First-principles data

LaRuRhGa2 (I-4m2) was studied in DFT (r2SCAN), where its lightness (L*) equals 80, its a* (CIELAB colour) equals -2, its b* value equals 11 and its chroma C* equals 11.
Within DFT (r2SCAN), Au6 Ni1 Zn12 (R-3m) is found to have a lightness (L*) of 88, an a* (CIELAB colour) of -3, a b* value of 1 and a chroma C* of 3.
Within DFT (r2SCAN), Al1 Hf2 Ru3 (P4/mmm) is found to have a lightness (L*) of 74, an a* (CIELAB colour) of -2, a b* value of -2 and a chroma C* of 3.
Within DFT (r2SCAN), B2 Mn3 Y1 (P6/mmm) is found to have a lightness (L*) of 75, an a* (CIELAB colour) of 0.00, a b* value of 1 and a chroma C* of 1.
Within DFT (r2SCAN), Zr4Ru3Rh (Pmmm) is found to have a lightness (L*) of 74, an a* (CIELAB colour) of 3, a b* value of 1 and a chroma C* of 3.
Ba1 Bi2 Cu1 (P4/nmm) was studied in r²SCAN+rVV10, where its lightness (L*) equals 62, its a* (CIELAB colour) equals 13, its b* value equals -11 and its chroma C* equals 17.
Al1 La1 Pd4 Zn2 (R-3m) was studied in DFT (r2SCAN), where its lightness (L*) equals 81, its a* (CIELAB colour) equals 6, its b* value equals 10 and its chroma C* equals 12.
B1 Ir2 Si2 Sr2 (C2/m) was studied in DFT (r2SCAN), where its lightness (L*) equals 68, its a* (CIELAB colour) equals -3, its b* value equals 3 and its chroma C* equals 4.